Simulation summary

| Compound | Space group | Theory | Remark | Highest optical phonon frequency at Γ [cm^-1] |
|---|---|---|---|---|
| SrPt2P2 | I4/mmm | HSE06 | without LO-TO splitting | 322 |
| Zn12MoCr2 | I4/m | PET-OMat-S (machine-learned potential) | without LO-TO splitting | 211 |
| V2CTe | P63/mmc | HSE06 | without LO-TO splitting | 630 |
| Ir2NiSn | P4/mmm | r2SCAN | without LO-TO splitting | 221 |